Computed values

AlZnCu in #11
functional: r2SCAN meta-GGA
permittivity at 633 nm (ε1): -8.4
permittivity at 633 nm (ε2): 42

SnAg2Y in #59
functional: r2SCAN meta-GGA
permittivity at 633 nm (ε1): -1.7
permittivity at 633 nm (ε2): 18

lukkulaisvaaraite (Pd14Ag2Te9)
functional: r2SCAN meta-GGA
permittivity at 633 nm (ε1): -7.4
permittivity at 633 nm (ε2): 17

Ti6Ga2As in P-62m
functional: r2SCAN meta-GGA
permittivity at 633 nm (ε1): -0.77
permittivity at 633 nm (ε2): 17

WNb4Si3 in #140
functional: r2SCAN meta-GGA
permittivity at 633 nm (ε1): -0.43
permittivity at 633 nm (ε2): 27

Cr4W2V3 in #164
functional: r2SCAN meta-GGA
permittivity at 633 nm (ε1): 2.3
permittivity at 633 nm (ε2): 29

Pd2Sc3Y in #26
functional: r2SCAN meta-GGA
permittivity at 633 nm (ε1): -3.0
permittivity at 633 nm (ε2): 15

Sn2Ga2Ag in #127
functional: r2SCAN meta-GGA
permittivity at 633 nm (ε1): -32
permittivity at 633 nm (ε2): 28